Calculated properties

| formula | symmetry | functional | result |
|---|---|---|---|
| Pu2TeI2 | R-3m | HSE06 | calculated energy band gap 0.00 eV |
| NiPbCsF6 | P312 | r²SCAN+U | absolute value of the spin moment μ_S at the Pb site (SOC included) 0.17 μ_B; absolute value of the spin moment μ_S at the Ni site (SOC included) 1.78 μ_B |